Q: What does GLLB-SC give for NaGaCl3Br (Cm)?
A: The calculated band gap is 6.7 eV.

Q: What does PET-OMat-S (machine-learned potential) give for the platinum indium antimonide Pt₆InSb (P4/mmm, tetragonal)?
A: The elastic constant C44 is 55.80 GPa, the Poisson's ratio (Hill average) is 0.386, the longitudinal speed of sound in a polycrystal is 3.758 km/s, the transverse speed of sound in a polycrystal is 1.618 km/s and the elastic Debye temperature is 212.7 K.